Simulation summary

hexagonal NaGeP (P6₃mc), neutral vacancy on the P sublattice, 24-atom supercell
functional: GGA-PBEsol
calculated electronic gap between occupied and empty levels: 0.000 eV

monoclinic SnPtS₂Te₂ (Pm), neutral native Te interstitial, 24-atom supercell
functional: optB86b-vdW
calculated electronic gap between occupied and empty levels: 0.000 eV

triclinic Sn₅Ge₂Si₉ (P1), Ga-on-Ge substitution (next to 1 Ge, 1 Si and 2 Sn), site fraction 1/4
functional: HSE
calculated electronic gap between occupied and empty levels: 0.000 eV

ZrTiI₄, neutral vacancy on the Zr sublattice in a sheet, 36-atom supercell
functional: HISS
calculated electronic gap between occupied and empty levels: 1.381 eV
net μ_spin per cell: 2 Bohr magnetons
largest local magnetic moment (spin contribution): 1.528 Bohr magnetons

orthorhombic CuSiO₃ (Pmma)
functional: M06-2X
remark: not the ground state
calculated electronic gap between occupied and empty levels: 8.149 eV
largest local magnetic moment (spin contribution): 0.840 Bohr magnetons

trigonal In₂Ga₄P₃Sb₃ (P3m1), neutral vacancy on the In sublattice (next to 3 P and 1 Sb), 48-atom supercell
functional: DFT-LDA
calculated electronic gap between occupied and empty levels: 0.000 eV

rhombohedral B₂PSb (R3m), neutral F interstitial, 32-atom supercell
functional: WC
remark: doubtful: the moment doesn't fit the electron count, so bands are partly filled on this k-mesh
calculated electronic gap between occupied and empty levels: 0.000 eV

trigonal Sn₂GeSe₃ (P3m1), neutral Se-on-Sn antisite (site 2 of 2), 24-atom supercell
functional: GGA-PBEsol
calculated electronic gap between occupied and empty levels: 0.000 eV

tetragonal Mg₃CdTe₄ (P4̄m2), Sb-on-Te substitution (next to 2 Cd and 2 Mg), site fraction 1/16
functional: GGA-PBEsol
calculated electronic gap between occupied and empty levels: 0.000 eV

Pb4Se3Te (Imm2)
functional: GGA-PBEsol
calculated electronic gap between occupied and empty levels: 0.024 eV

monoclinic VAl₂Cl₈ (C2/c), neutral vacancy on the Al sublattice, 44-atom supercell
functional: HSE06+D3(BJ)
calculated electronic gap between occupied and empty levels: 1.631 eV
net μ_spin per cell: 9 Bohr magnetons
largest local magnetic moment (spin contribution): 2.600 Bohr magnetons

SnSi4 (C2/m)
functional: WC
calculated electronic gap between occupied and empty levels: 0.153 eV

rhombohedral CaCrF₆ (R3̄), neutral vacancy on the Ca sublattice, 32-atom supercell
functional: LC-ωPBE
calculated electronic gap between occupied and empty levels: 0.821 eV
net μ_spin per cell: 6 Bohr magnetons
largest local magnetic moment (spin contribution): 1.717 Bohr magnetons

rhombohedral Tl₃TeO₃F₃ (R3), Cd-on-Tl substitution (next to 3 F and 3 O), site fraction 1/9
functional: HSE
calculated electronic gap between occupied and empty levels: 1.428 eV
net μ_spin per cell: 1 Bohr magnetons
largest local magnetic moment (spin contribution): 0.311 Bohr magnetons

ZrTi3Se8, neutral Ti vacancy in a sheet, 36-atom cell
functional: GGA-PBEsol
remark: doubtful: the moment doesn't fit the electron count, so bands are partly filled on this k-mesh
calculated electronic gap between occupied and empty levels: 0.000 eV

wurtzite-stannite Cu₂HgSiS₄, Re-on-Hg substitution, site fraction 1/4
functional: DFT-LDA
calculated electronic gap between occupied and empty levels: 0.000 eV